Calculated properties

## U2Se3S (C2/m, #12)
r2SCAN+rVV10 results
average QTAIM atomic volume of U: 20.3 Å³
average QTAIM atomic volume of Se: 33.8 Å³
average QTAIM atomic volume of S: 24.5 Å³

## NdYCu2O4 (P-3m1, #164)
r2SCAN meta-GGA results
average QTAIM atomic volume of Nd: 16.8 Å³
average QTAIM atomic volume of Y: 13.2 Å³
average QTAIM atomic volume of Cu: 20.3 Å³
average QTAIM atomic volume of O: 14.9 Å³

## IrPt2Sb6 (P-31m, #162)
r2SCAN meta-GGA results
worst-axis ρ0λ: 35.5 ×10⁻¹⁶ Ω m²

## Y9In3O2 (P-3m1, #164)
r2SCAN meta-GGA results
mean atomic volume: 24.0 A^3/atom

## Pd5Pt4Si4 (I4/m, #87)
r2SCAN meta-GGA results
elastic stiffness C16: 8.1 GPa

## MgPd14Bi (P4/mmm)
r2SCAN meta-GGA results
unsigned quadrupole coupling constant (QCC) of Bi: 57.5 MHz
frequency of the uppermost Bi NQR line: 9.58 MHz

## gadolinite (Y2Be2FeSi2O10)
r2SCAN+U results
G: 92.1 GPa
elastic modulus (E): 231 GPa
Poisson's ratio σ: 0.26
volumetric mass density: 4.39 g cm⁻³
bulk modulus under hydrostatic loading: 156 GPa
universal anisotropy index A^U: 0.10
observed: density = 4.41 g/cm³ (gadolinite, synthetic)

## BaSr3Zn3 (R-3m, #166)
r2SCAN meta-GGA results
spontaneous magnetization: 0.016 T
spin polarization of the density of states at the Fermi level: 10 %